Simulation summary

At the DD-PBE0 on HSE06 geometries level, the Be_Al–Ge_Al pair in wurtzite AlN (charge -1, spin 1/2, about Cs symmetry, nucleus: Al with 4 N at 1.89 to 1.90 Å, 5.19 Å from the atom with the most spin, mean of 2 alike) (remark: this charge is never the stable one) shows an aluminum-27 nuclear quadrupole coupling eQV_zz/h of 1.91 MHz and a Voronoi spin population of the atom of 0.005 electrons.
According to DD-PBE0 on HSE06 geometries, the C_O–Ga_Al pair in α-Al2O3 (charge -1, spin 1/2, about C1 symmetry, nucleus: Al with 5 O at 1.87 to 2.08 Å and 1 C at 1.97 Å, 1.97 Å from the atom with the most spin) has an aluminum-27 nuclear quadrupole coupling eQV_zz/h of -10.4 MHz and a Voronoi spin population of the atom of 0.040 electrons.